| Formula | Symmetry | Case | Theory | Remark | Result |
|---|---|---|---|---|---|
| Pb₃MgO₄ (lead magnesium oxide) | P4/mmm | - | HSE03 | doubtful: the step to a band edge, which was taken from another method's bands, may not hold here | theoretical band gap 0.00 eV |
| Pd₃Ge (palladium germanide) | Fm-3m | at 15 GPa | LDA | - | density of states within about 0.2 eV of the Fermi level 0.446 states/eV per atom; mean Fermi velocity 7.474 10⁵ m/s |